According to r²SCAN+rVV10, the Pb (001)/Si-terminated Mo3Si (110) (A15 structure) interface has an interface separation energy of 1.27 J/m2, an interfacial work of adhesion (bounded above by 2γ of the metal) of 0.93 J/m2, a Young's contact angle of 0 degrees and an interfacial separation of 2.17 Å.

At the r²SCAN+rVV10 level, F-43m GaAs (110)/P-4m2 AlInAs2 (100) [zincblende (110)] shows a work of separation per unit interface area of 1.74 J/m2, a shortest interatomic distance across the interface of 2.46 Å and a dipole-induced energy shift at the interface of 0.01 eV.

At the r²SCAN+rVV10 level, P63/mmc ScTe (10-11)/Fm-3m MgO (100) (remark: this method failed a lab check: work of separation) shows a work of separation per unit area of 0.61 J/m2.

At the r²SCAN+rVV10 level, Pbcn Mo2C (010)/P63/mmc WB2 (0001) shows a work of separation per unit area of 5.59 J/m2, a shortest interatomic distance across the interface of 2.15 Å and a ΔΦ (Mo2C relative to WB2) of -0.39 eV.

According to r²SCAN+rVV10, P63/mmc BN (0001)/P63/m Sr3GaN3 (0001) has a work of separation per unit area of 0.37 J/m2, a shortest interatomic distance across the interface of 3.29 Å and a dipole-induced potential shift at the interface of -0.41 eV.

According to r²SCAN+rVV10, P42/mnm MoO2 (101)/R-3c Ti2O3 (01-12) has a work of separation per unit area of 3.46 J/m2 and a shortest interatomic distance across the interface of 1.88 Å.

At the r²SCAN+rVV10 level, the Cd (0001)/Li2O (110) (antifluorite structure) interface (remark: this method failed a lab check: a work of adhesion's change between two substrates) shows an interface separation energy of 0.75 J/m2, an interfacial work of adhesion (bounded above by 2γ of the metal) of 0.75 J/m2 and a Young's contact angle of 51 degrees.

According to r²SCAN+rVV10, R-3c LaAlO3 (11-20)/Fm-3m GeTe (110) has a work of separation per unit area of 0.59 J/m2, a shortest interatomic distance across the interface of 1.92 Å and a dipole-induced potential shift at the interface of -0.06 eV.

At the r²SCAN+rVV10 level, I4/mmm Ba2SnO4 (001)/F-43m BAs (100) shows a work of separation per unit area of 1.20 J/m2, a shortest interatomic distance across the interface of 1.32 Å and a dipole-induced potential shift at the interface of -3.99 eV.

At the r²SCAN+rVV10 level, Fm-3m MgS(100) on Pnma P2O5(100) shows a work of separation per unit area of 0.26 J/m2, a shortest interatomic distance across the interface of 2.12 Å and a dipole-induced potential shift at the interface of 0.61 eV.

At the r²SCAN+rVV10 level, Fd-3m LaPt2(100) on P-43m Cu3TaSe4(100) (remark: this method failed a lab check: work of separation) shows a work of separation per unit area of 1.34 J/m2.

At the r²SCAN+rVV10 level, the Rh (001)/Y2O3 (110) (bixbyite structure) interface (remark: this method failed a lab check: a work of adhesion's change between two substrates) shows an interface separation energy of 1.89 J/m2, an interfacial work of adhesion (bounded above by 2γ of the metal) of 1.89 J/m2 and a Young's contact angle of 113 degrees.

At the r²SCAN+rVV10 level, I4/mmm Ba2ZrS4 (001)/F-43m CdTe (110) shows a work of separation per unit area of 0.34 J/m2, a shortest interatomic distance across the interface of 2.58 Å and a dipole-induced potential shift at the interface of -1.24 eV.

At the r²SCAN+rVV10 level, Fm-3m TiN (100)/Cmcm InBr (010) (remark: this method failed a lab check: work of separation) shows a work of separation per unit area of 0.50 J/m2.

At the r²SCAN+rVV10 level, Fm-3m NdSe (100)/Pm-3n Nb3Au (100) shows a work of separation per unit area of 2.01 J/m2, a shortest interatomic distance across the interface of 2.82 Å and a ΔΦ (NdSe relative to Nb3Au) of -1.79 eV.

According to r²SCAN+rVV10, R-3m Sb (0001)/P63mc GaN (11-20) (remark: this method failed a lab check: work of separation) has a work of separation per unit area of 0.60 J/m2.

At the r²SCAN+rVV10 level, P4/mmm FePt(100) on R3m Sb2TeSe2(0001) (remark: this method failed a lab check: work of separation) shows a work of separation per unit area of 1.72 J/m2.

At the r²SCAN+rVV10 level, P-62m TaN (10-11)/F-43m SiGe (110) (remark: this method failed a lab check: work of separation) shows a work of separation per unit area of 2.44 J/m2.

At the r²SCAN+rVV10 level, C2/c YNbO4(010) on R-3c Ga2O3(01-12) shows a work of separation per unit area of 2.10 J/m2, a shortest interatomic distance across the interface of 1.94 Å and a dipole-induced potential shift at the interface of -0.24 eV.

According to r²SCAN+rVV10, P-4m2 InGaAs2 (100) [zincblende (110)]/F-43m InAs (110) has a work of separation per unit interface area of 1.46 J/m2, a shortest interatomic distance across the interface of 2.47 Å and a dipole-induced energy shift at the interface of 0.19 eV.

According to r²SCAN+rVV10, R-3m AgScO2(0001) on P63/mmc MoSe2(0001) has a work of separation per unit area of 0.87 J/m2, a shortest interatomic distance across the interface of 2.47 Å and a dipole-induced potential shift at the interface of -0.20 eV.

At the r²SCAN+rVV10 level, Fm-3m CoSi2 (110)/I4/mmm Hf3Te2 (001) shows a work of separation per unit area of 0.71 J/m2, a shortest interatomic distance across the interface of 2.64 Å and a ΔΦ (CoSi2 relative to Hf3Te2) of 0.87 eV.

At the r²SCAN+rVV10 level, P42/mnm TaO2 (110)/Pm-3m LaAlO3 (110) (remark: this method failed a lab check: work of separation) shows a work of separation per unit area of 2.01 J/m2.

At the r²SCAN+rVV10 level, I4/mcm CuAl2(101) on R-3c Ni3C(01-12) shows a work of separation per unit area of 4.41 J/m2, a shortest interatomic distance across the interface of 2.33 Å and a ΔΦ (CuAl2 relative to Ni3C) of 0.09 eV.